DFT results

Cr2HfZrTa2C6 (space group Pmn21), 2 + 2 superlattice
functional: DFT-r2SCAN
remark: not the ground state
magnetization M: 0.40 μB per atom

Sc2HfIn (space group P4/mmm)
functional: DFT-r2SCAN
length of lattice vector a: 3.292 Å
c-axis lattice parameter: 8.409 Å
calculated density: 6.983 g/cm^3
mean NN distance: 3.121 Å
In–neighbour distance averaged over the 12 closest atoms: 3.168 Å

Fe3CoAl2In2 (space group P4mm), 2 + 2 superlattice
functional: PBEsol+DMFT
computed bandgap energy: 0.00 eV

AgAuIn4 (space group P-3m1), 4 + 4 superlattice
functional: DFT-r2SCAN
formation energy: -0.07 eV/atom

Hf2Ti2PdCu (space group Cmmm), 1 + 1 superlattice
functional: DFT-PBEsol
atomic volume: 17.0 Å^3/atom

NaLiSc2S4 (space group P3m1), 1 + 1 superlattice
functional: MACE-MPA-0 (machine-learned potential)
formation energy: -1.74 eV/atom

LaScAl2O6 (space group P4/mmm), 1 + 1 superlattice
functional: MACE-MPA-0 (machine-learned potential)
formation energy: -3.23 eV/atom

Fe6ScAlN (space group P4mm), 1 + 1 superlattice
functional: DFT-HSE06
magnetization M: 1.28 μB per atom